First-principles data

PBEsol run on NbC (space group P-6m2) finished: elastic stiffness constant C13 = 145.4 GPa, elastic stiffness constant C33 = 719.8 GPa, elastic stiffness constant C44 = 46.28 GPa, ħω_p (directional average) = 5.499 eV, ab-plane unscreened plasma frequency = 5.641 eV, Drude ħω_p (c-axis component) = 5.205 eV
PBE+D3 run on tetragonal Mg2GePBr3 (space group P4/mmm) (remark: doubtful) finished: DOS near E_F (about ±0.2 eV) = 0.108 states/eV per atom
r²SCAN run on TlAlH4 (space group P4/mmm) finished: orientationally averaged effective hole mass (harmonic average) = 0.402 m₀
SevenNet-l3i5+D3(BJ) (machine-learned potential) run on C (space group Ia-3), +2.4% biaxial strain in the (110) plane, other dimensions held finished: strain energy E_s = 17.60 meV per atom, average in-plane stress (tensile positive) = 21.33 GPa
PBE run on orthorhombic Al2In2BiAs2Sb (space group Pmm2), -2% uniaxial strain along [010] finished: volume per atom = 30 Å3/atom
PBEsol run on trigonal S (space group P3121) finished: lowest q = 0 optical phonon frequency ν_opt (minus sign if imaginary) = 112.1 1/cm
PBE run on trigonal ordered In0.5Ga0.5N (space group P3m1) finished: volume per atom = 14 Å3/atom
r²SCAN run on hcp La (space group P63/mmc), started as hcp finished: lattice parameter a = 3.823 Å, lattice parameter c = 6.005 Å, ρ = 6.069 g cm⁻³, mean nearest-neighbor separation = 3.727 Å, shortest interatomic distance involving La = 3.727 Å; vs measured: La (hcp, P63/mmc): density 6.174 g/cm³
GLLB-SC run on cubic BaTiO3, -0.5% uniaxial strain along [110] (remark: doubtful) finished: orientationally averaged effective hole mass (harmonic average) = 0.724 m₀
PBEsol run on FePd (space group Pm-3m) (remark: not the ground state) finished: volume per atom = 14 Å3/atom
PBE run on orthorhombic ordered Ta0.75Nb0.25C (space group Cmmm), +1.5% uniaxial strain along [001] (remark: doubtful) finished: strain energy E_s = 3.977 meV per atom
rev-vdW-DF2 run on monoclinic SnBr4 (space group P21/c), +2.25% shear strain between [010] and [001] finished: CBM effective mass = 0.62 m₀